DFT results

TiPtSi2 [Pmn21], (100) surface, 10.0 Å film
functional: WC
work function φ: 4.4 eV

SnZrSe4, Y_Zr center in a sheet, substitution level 1/4
functional: HSE06
remark: doubtful
work function φ: 6.7 eV

GaMg3 [P-6m2], (11-20) facet, 4.8 Å thin film
functional: r²SCAN
work function φ: 3.5 eV

Ag2La2O5 [C2/m], (100) facet, 18.4 Å thin film
functional: r²SCAN+D3(BJ)
remark: doubtful
work function φ: 4.8 eV

Au2Tm [I4/mmm], (001) facet, 9.0 Å thin film
functional: GGA-PBEsol
work function φ: 4.6 eV

Ni3B [Cmcm], (100) facet, 6.8 Å thin film
functional: HSEsol
work function φ: 4.8 eV

BiLa2Te [R-3m], (11-20) facet, 9.2 Å thin film
functional: optB88-vdW
work function φ: 3.4 eV

Au2Ag7Ga2 [C2/m], (110) surface, 4.6 Å film
functional: r²SCAN
work function φ: 4.3 eV

Zn3Pt [Pmmn], (100) facet, 4.4 Å thin film
functional: r²SCAN
work function φ: 4.5 eV

PdAgF4 [C2/m], (100) surface, 7.1 Å film
functional: HSE06
remark: doubtful
work function φ: 7.1 eV

Cu3Rh [I4/mmm], (100) facet, 5.5 Å thin film
functional: GGA-PBEsol
work function φ: 4.9 eV

CoFeSi [P-62m], (10-10) facet, 20.3 Å thin film
functional: HSE06
remark: doubtful
work function φ: 4.3 eV